Computed values

## low-density amorphous InGaZnO<sub>4</sub> (4.75 g/cm³), In atom (bonded to 5 O; 3.89 Å from the defect) at an O vacancy holding one H (charge -1; as H on metal; the missing O was bonded to 1 In and 3 Zn; nearest metals Zn at 1.7 Å, In at 2.0 Å, Zn at 2.3 Å, Zn at 3.1 Å and Zn at 3.2 Å)
LAK on r²SCAN geometries results
remark: such values missed their lab check, which had only other elements; a learned potential made the glass; it may ionize in a larger cell; metals trap two of the electrons, and in HSE06 such forms are almost never as stable as charge +1
¹¹⁵In quadrupole coupling C_Q (eQV_zz/h): -105 MHz

## amorphous In-Zn mixed oxide with a molar In-to-Zn ratio of 1:2, In atom (bonded to 5 O; 3.23 Å from the defect) at interstitial H (charge +1; as a hydroxyl; nearest metals Zn at 2.4 Å, Zn at 2.6 Å, Zn at 2.6 Å, In at 2.7 Å and Zn at 2.8 Å)
LAK on r²SCAN geometries results
remark: such values missed their lab check, which had only other elements; a learned potential made the glass
¹¹⁵In quadrupole coupling C_Q (eQV_zz/h): -186 MHz

## glassy In<sub>2</sub>O<sub>3</sub>, In atom (bonded to 6 O at 2.09 to 2.25 Å), sample 3, generated by quenching, no defect introduced
LAK on r²SCAN geometries results
remark: such values missed their lab check, which had only other elements; a learned potential made the glass; the sign means little, as η is near 1
¹¹⁵In quadrupole coupling C_Q (eQV_zz/h): 208 MHz

## amorphous multicomponent oxide with In, Ga and Zn cations in a mole ratio of 10:1:1, In atom (bonded to 5 O; 3.88 Å from the defect) at an O vacancy holding two H (charge +2; as one H on metal and a hydroxyl; the missing O was bonded to 3 In; nearest metals In at 1.8 Å, In at 2.3 Å, In at 2.3 Å, In at 3.2 Å and In at 3.6 Å)
LAK on r²SCAN geometries results
remark: such values missed their lab check, which had only other elements; a learned potential made the glass
¹¹⁵In quadrupole coupling C_Q (eQV_zz/h): 170 MHz

## amorphous multicomponent oxide with In, Ga and Zn cations in a mole ratio of 4:2:3, In atom (bonded to 5 O; 2.68 Å from the defect) at an O vacancy (charge +2; the missing O was bonded to 3 In; nearest metals In at 2.3 Å, In at 2.4 Å, In at 2.7 Å, Ga at 3.0 Å and Zn at 3.1 Å)
LAK on r²SCAN geometries results
remark: such values missed their lab check, which had only other elements; a learned potential made the glass; includes a lasting rearrangement of the glass
¹¹⁵In quadrupole coupling C_Q (eQV_zz/h): 376 MHz

## amorphous multicomponent oxide with In, Ga and Zn cations in a mole ratio of 5:1:6, In atom (with a share of the trapped electrons; neighbours O at 2.18, 2.19 and 2.21 Å; nearest metal Zn at 2.62 Å; 5.62 Å from the defect) at interstitial H (charge -1; as a hydroxyl; nearest metals Zn at 2.3 Å, Zn at 2.3 Å, Zn at 2.5 Å, In at 2.6 Å and Ga at 2.7 Å)
r2SCAN results
remark: such values missed their lab check, which had only other elements; a learned potential made the glass; it may ionize in a larger cell; metals trap two of the electrons, and in HSE06 such forms are almost never as stable as charge +1; includes a lasting rearrangement of the glass
¹¹⁵In quadrupole coupling C_Q (eQV_zz/h): 313 MHz
EFG asymmetry parameter η: 0.56

## amorphous In-Ga mixed oxide with a molar In-to-Ga ratio of 1:1, In atom (bonded to 6 O; 3.64 Å from the defect) at interstitial H (charge -1; as H on metal; nearest metals In at 1.9 Å, In at 2.3 Å, In at 2.7 Å, In at 3.2 Å and Ga at 3.4 Å)
LAK on r²SCAN geometries results
remark: such values missed their lab check, which had only other elements; a learned potential made the glass; usually not the lowest form at this charge
¹¹⁵In quadrupole coupling C_Q (eQV_zz/h): -356 MHz

## amorphous In-Zn mixed oxide with a molar In-to-Zn ratio of 2:1, In atom (bonded to 5 O; 3.97 Å from the defect) at an O vacancy (charge 0; the missing O was bonded to 3 In; nearest metals In at 1.7 Å, In at 1.8 Å, In at 2.8 Å, In at 3.3 Å and In at 3.7 Å)
LAK on r²SCAN geometries results
remark: such values missed their lab check, which had only other elements; a learned potential made the glass; the sign means little, as η is near 1
¹¹⁵In quadrupole coupling C_Q (eQV_zz/h): 202 MHz

## amorphous multicomponent oxide with In, Ga and Zn cations in a mole ratio of 3:1:1, In atom (bonded to 6 O; 3.89 Å from the defect) at an O vacancy (charge +2; the missing O was bonded to 3 In; nearest metals In at 2.1 Å, In at 2.2 Å, In at 2.3 Å, In at 3.2 Å and In at 3.3 Å)
HSE06 on r²SCAN geometries results
remark: such values missed their lab check, which had only other elements; a learned potential made the glass; the sign means little, as η is near 1
¹¹⁵In quadrupole coupling C_Q (eQV_zz/h): -192 MHz

## amorphous In-Ga oxide (In:Ga = 3:1), In atom (bonded to 6 O; 3.66 Å from the defect) at an O vacancy holding one H (charge +1; as H on metal; the missing O was bonded to 2 In and 1 Ga; nearest metals Ga at 1.8 Å, In at 2.6 Å, In at 2.6 Å, Ga at 2.9 Å and In at 3.6 Å)
r2SCAN results
remark: such values missed their lab check, which had only other elements; a learned potential made the glass
¹¹⁵In quadrupole coupling C_Q (eQV_zz/h): -96 MHz
EFG asymmetry parameter η: 0.74

## amorphous In-Ga-Zn oxide (In:Ga:Zn = 2:2:1), In atom (bonded to 6 O; 3.87 Å from the defect) at interstitial H (charge -1; as H on metal; nearest metals In at 1.8 Å, In at 2.0 Å, Ga at 2.8 Å, In at 3.1 Å and Zn at 3.2 Å)
r2SCAN results
remark: such values missed their lab check, which had only other elements; a learned potential made the glass; usually not the lowest form at this charge
¹¹⁵In quadrupole coupling C_Q (eQV_zz/h): 264 MHz
EFG asymmetry parameter η: 0.31

## amorphous multicomponent oxide with In, Ga and Zn cations in a mole ratio of 4:1:1, In atom (bonded to 6 O; to 5 O without the defect; 3.60 Å from the defect) at an O vacancy (charge +2; the missing O was bonded to 2 In, 1 Ga and 1 Zn; nearest metals Ga at 2.3 Å, In at 2.3 Å, In at 2.5 Å, Zn at 2.7 Å and In at 3.6 Å)
LAK on r²SCAN geometries results
remark: such values missed their lab check, which had only other elements; a learned potential made the glass; includes a lasting rearrangement of the glass
¹¹⁵In quadrupole coupling C_Q (eQV_zz/h): -169 MHz

## amorphous In-Ga oxide (In:Ga = 2:1), In atom (bonded to 5 O; to 6 O without the defect; 3.65 Å from the defect) at an O vacancy holding one H (charge +1; as H on metal; the missing O was bonded to 2 In and 1 Ga; nearest metals In at 2.0 Å, In at 2.1 Å, Ga at 2.8 Å, In at 3.1 Å and Ga at 3.2 Å)
HSE06 on r²SCAN geometries results
remark: such values missed their lab check, which had only other elements; a learned potential made the glass; includes a lasting rearrangement of the glass
¹¹⁵In quadrupole coupling C_Q (eQV_zz/h): 268 MHz

## amorphous multicomponent oxide with In, Ga and Zn cations in a mole ratio of 1:2:1, In atom (bonded to 5 O; to 6 O without the defect; 3.83 Å from the defect) at interstitial H (charge -1; as a hydroxyl; nearest metals Ga at 2.3 Å, In at 2.5 Å, Ga at 2.6 Å, In at 2.8 Å and Ga at 2.9 Å)
HSE06 on r²SCAN geometries results
remark: such values missed their lab check, which had only other elements; a learned potential made the glass; it may ionize in a larger cell; metals trap two of the electrons, and in HSE06 such forms are almost never as stable as charge +1; includes a lasting rearrangement of the glass
¹¹⁵In quadrupole coupling C_Q (eQV_zz/h): 191 MHz

## amorphous multicomponent oxide with In, Ga and Zn cations in a mole ratio of 2:1:2, In atom (neighbours O at 2.06, 2.17, 2.22 and 2.34 Å; H at 1.93 and 1.94 Å; nearest metal In at 2.88 Å; 1.93 Å from the defect) at an O vacancy holding two H (charge 0; as two H on metals; the missing O was bonded to 2 In and 2 Zn; nearest metals In at 2.2 Å, In at 2.2 Å, Zn at 2.6 Å, Zn at 3.1 Å and In at 3.7 Å)
HSE06 on r²SCAN geometries results
remark: such values missed their lab check, which had only other elements; a learned potential made the glass; the sign means little, as η is near 1
¹¹⁵In quadrupole coupling C_Q (eQV_zz/h): -229 MHz
EFG asymmetry parameter η: 0.94

## amorphous In-Ga mixed oxide with a molar In-to-Ga ratio of 1:5, In atom (with a share of the trapped electrons; neighbours O at 2.16, 2.19, 2.48 and 2.56 Å; nearest metal Ga at 2.61 Å; 1.82 Å from the defect) at an O vacancy holding one H (charge -1; as H on metal; the missing O was bonded to 3 Ga; nearest metals Ga at 1.6 Å, In at 1.8 Å, Ga at 2.1 Å, Ga at 3.1 Å and Ga at 3.4 Å)
HSE06 on r²SCAN geometries results
remark: such values missed their lab check, which had only other elements; a learned potential made the glass; metals trap two of the electrons, and in HSE06 such forms are almost never as stable as charge +1; the sign means little, as η is near 1
¹¹⁵In quadrupole coupling C_Q (eQV_zz/h): 313 MHz
EFG asymmetry parameter η: 0.92

## amorphous In-Zn oxide (In:Zn = 1:1), In atom (bonded to 5 O; 3.80 Å from the defect) at an O vacancy (charge +2; the missing O was bonded to 1 In and 3 Zn; nearest metals Zn at 2.3 Å, Zn at 2.3 Å, Zn at 2.5 Å, In at 2.5 Å and Zn at 3.0 Å)
HSE06 on r²SCAN geometries results
remark: such values missed their lab check, which had only other elements; a learned potential made the glass
¹¹⁵In quadrupole coupling C_Q (eQV_zz/h): -272 MHz

## amorphous multicomponent oxide with In, Ga and Zn cations in a mole ratio of 3:1:2, In atom (bonded to 6 O; to 5 O without the defect; 3.42 Å from the defect) at an O vacancy holding one H (charge +1; as H on metal; the missing O was bonded to 4 In; nearest metals In at 2.0 Å, In at 2.3 Å, In at 2.4 Å, In at 2.4 Å and In at 3.4 Å)
r2SCAN results
remark: such values missed their lab check, which had only other elements; a learned potential made the glass; the structure isn't a minimum in HSE06; includes a lasting rearrangement of the glass; the sign means little, as η is near 1
¹¹⁵In quadrupole coupling C_Q (eQV_zz/h): -217 MHz
EFG asymmetry parameter η: 0.95

## amorphous In-Zn oxide (In:Zn = 5:1), In atom (bonded to 6 O; 3.70 Å from the defect) at interstitial H (charge +1; as a hydroxyl; nearest metals In at 2.5 Å, In at 2.6 Å, In at 2.7 Å, In at 2.9 Å and In at 3.0 Å)
LAK on r²SCAN geometries results
remark: such values missed their lab check, which had only other elements; a learned potential made the glass
¹¹⁵In quadrupole coupling C_Q (eQV_zz/h): 211 MHz

## amorphous In-Ga mixed oxide with a molar In-to-Ga ratio of 1:2, In atom (bonded to 6 O; to 5 O without the defect; 4.00 Å from the defect) at interstitial H (charge -1; as a hydroxyl; nearest metals In at 2.6 Å, In at 2.8 Å, Ga at 2.9 Å, Ga at 3.0 Å and Ga at 3.4 Å)
r2SCAN results
remark: such values missed their lab check, which had only other elements; a learned potential made the glass; metals trap two of the electrons, and in HSE06 such forms are almost never as stable as charge +1
¹¹⁵In quadrupole coupling C_Q (eQV_zz/h): -233 MHz
EFG asymmetry parameter η: 0.56

## amorphous multicomponent oxide with In, Ga and Zn cations in a mole ratio of 3:2:1, In atom (with a share of the trapped electrons; neighbours O at 2.13, 2.16, 2.22 and 2.26 Å; nearest metal In at 2.80 Å; 2.09 Å from the defect) at an O vacancy holding one H (charge -1; as H on metal; the missing O was bonded to 2 In and 2 Ga; nearest metals Ga at 2.0 Å, In at 2.1 Å, In at 2.2 Å, Ga at 2.2 Å and In at 3.5 Å)
LAK on r²SCAN geometries results
remark: such values missed their lab check, which had only other elements; a learned potential made the glass; metals trap two of the electrons, and in HSE06 such forms are almost never as stable as charge +1
¹¹⁵In quadrupole coupling C_Q (eQV_zz/h): -307 MHz
EFG asymmetry parameter η: 0.55

## amorphous In-Ga-Zn oxide (In:Ga:Zn = 5:1:3), In atom (bonded to 6 O; 3.72 Å from the defect) at interstitial H (charge -1; as H on metal; nearest metals In at 1.8 Å, Ga at 2.0 Å, Ga at 2.6 Å, Zn at 2.8 Å and In at 3.4 Å)
HSE06 on r²SCAN geometries results
remark: such values missed their lab check, which had only other elements; a learned potential made the glass; usually not the lowest form at this charge
¹¹⁵In quadrupole coupling C_Q (eQV_zz/h): 207 MHz

## amorphous In-Zn oxide (In:Zn = 1:3), In atom (bonded to 6 O; 3.45 Å from the defect) at an O vacancy holding two H (charge 0; as two H on metals; the missing O was bonded to 1 In and 3 Zn; nearest metals Zn at 2.1 Å, Zn at 2.1 Å, Zn at 2.3 Å, In at 2.3 Å and Zn at 3.2 Å)
r2SCAN results
remark: such values missed their lab check, which had only other elements; a learned potential made the glass
¹¹⁵In quadrupole coupling C_Q (eQV_zz/h): -139 MHz
EFG asymmetry parameter η: 0.73

## amorphous In-Ga-Zn oxide (In:Ga:Zn = 1:3:6), In atom (bonded to 5 O at 2.05 to 2.25 Å), defect-free, quenched sample 2
r²SCAN with semicore states results
remark: such values missed their lab check, which had only other elements; a learned potential made the glass; the sign means little, as η is near 1
¹¹⁵In quadrupole coupling C_Q (eQV_zz/h): 197 MHz